{"compound": "NaThRuH6", "space_group": "F-43m, cubic", "method": "GGA-PBEsol", "average volume per atom [Å^3/atom]": 9.9}